DFT results

crystal & symmetry & case & method & remark & result \\
\hline
reaction Zr(N(CH3)2)2(Cp)* → Zr(N(CH3)2)(Cp)* + N(CH3)2* on Si-terminated ZrSi2(021) (axes c < a < b) & - & - & rev-vdW-DF2 & the barrier may be far too high, as the path may not begin at the reactant's lowest pose & Zr–N distance in the transition state, breaking bond 2.90 Å; absolute value of the transition-state imaginary frequency, frozen slab 55 cm⁻¹; net adsorbate charge at the transition state from Bader analysis -0.34 e; ΔE_ZPE‡ for the forward reaction 0.00 eV \\
BiPd3 & Pmma & r2SCAN structure, axes c < b < a & r2SCAN + Boltzmann transport with a constant mean free path & not checked against measurements & [ρ(B) − ρ(0)]/ρ(0) (orbital, B ⊥ J, mean of three axes, Bλ = 100 T nm) 2.8 %; [ρ(B) − ρ(0)]/ρ(0) (orbital, B ⊥ J, mean of three axes, Bλ = 1000 T nm) 57 %; ordinary (orbital) longitudinal magnetoresistance averaged over three axes at a field–mean-free-path product of 100 T nm 1.5 %; ordinary (orbital) longitudinal magnetoresistance averaged over three axes at a field–mean-free-path product of 1000 T nm 20 % \\
Si(110) with adsorbed H covering the rest of the surface & - & band of the umbrella of SiH3 bonded to Si (one mode per cell) at the reacting site after the step SiH4(g) → SiH3* + H* (at two bonded surface atoms (bare Si and bare Si)), 1.3 nm² cell & r2SCAN+rVV10 & not checked against measurements; this method's intensities are noisy on Si and Ge, and weak ones by twofold or more; the product may have lower forms & IR intensity per cell from the dynamic dipole normal to the surface 100 km/mol \\
zinc-blende GaAs & F-43m & Nb on Ga's site, neutral, 2 unpaired electrons & PBEsol (partly with r2SCAN force constants) + T-matrix and Boltzmann transport & the same calculation in r2SCAN missed its lab check; leaves out scattering by the defect's spin or reorientation; from a small supercell, whose images affect the defect strongly & defect density threshold for 10% suppression of κph at T = 300 K 1.8e+19 per cm³; defect density threshold for 50% suppression of κph at T = 300 K 3.6e+20 per cm³ \\
SiF2 on clean Ru(0001) & - & coverage 0.99 per nm², intact & r2SCAN+rVV10 & - & Q_Bader(adsorbate), net 0.22 e; adsorbate-induced work-function shift, Δφ 0.40 eV \\
ZrO2(-111) (monoclinic, hydroxylated, bridging OH at 4.5 nm⁻²) & - & F atom (bonded to Zr of the surface; accepting an H bond from O) of reacted HF (split into F (on Zr) and H (on O)), coverage 0.75 per nm² & PBEsol ΔSCF on r2SCAN+rVV10 geometries & its lab check passed, but had no case like this; other products may be lower & F 1s binding energy (referenced to the vacuum level of the adsorbate-free surface, calibrated to one measured line) 688.88 eV \\
the reaction H2O2* → OOH* + H* on W(110) & - & - & RPBE//rev-vdW-DF2 & probably too high; only an estimate, as no saddle converged; a reactant or product has no intact minimum & ETS − E(gas-phase reactant) -0.76 eV \\
Al5W & P6322 & (10-10) facet, outer planes as cut: Al4/Al3W/Al3W/Al4 at depths of 0.0/1.4/2.8/4.2 Å & optB88-vdW//rev-vdW-DF2 & not checked against measurements & surface energy γ (at mid-range chemical potentials) 1.35 J m-2 \\